Computed values

Q: What does optB88-vdW//rev-vdW-DF2 give for the splitting of an adsorbed C2H6 molecule into 2 CH3 adspecies on Ru(10-15) (remark: the same calculation in rev-vdW-DF2 missed its lab check)?
A: The activation energy from the adsorbed reactant is 1.52 eV and the transition-state level on the energy profile, with the gas-phase reactant as zero is 1.03 eV.